First-principles data

hybrid DFT (HSE06) gives tetragonal SrMoF6 (I4/m) a maximum site-projected spin moment of 1.735 Bohr magnetons.